DFT results

the Sc-Al compound ScAl [P4/mmm] was studied in r2SCAN meta-GGA, where its elastic shear modulus equals 49.8 GPa, its Young's modulus of elasticity equals 124 GPa, its Poisson's ratio equals 0.25, its crystallographic density D_x equals 3.09 g/cm^3, its bulk modulus under hydrostatic loading equals 81.4 GPa and its A_U equals 2.3.